polar orthorhombic (Pca21) ZrO₂ with Y on 6.25% of the cation sites and compensating vacancies on 1.56% of the O sites, (111) film, -1% biaxial strain, Zr₃₀Y₂O₆₃ SQS cell, homogeneous polarization switching via Pbcm with O crossing the cation planes by DFT-r2SCAN (remark: the same calculation in r2SCAN+rVV10 missed its lab check; real films switch at far lower fields) => intrinsic coercive field from the path's steepest slope (forward) 15.4 MV/cm, intrinsic coercive field from the path's steepest slope (backward) 14.5 MV/cm
wurtzite Ga₀.₇₅Sc₀.₂₅N alloyed with In at 12.5% of the cation sites, zero stress, one Ga₃₀Sc₁₂In₆N₄₈ SQS supercell, coherent switching path through the planar layered-hexagonal structure by r²SCAN+rVV10 (remark: this method missed its lab check; real films switch at far lower fields) => intrinsic coercive field from the path's steepest slope (forward) 22.8 MV/cm, intrinsic coercive field from the path's steepest slope (backward) 22.8 MV/cm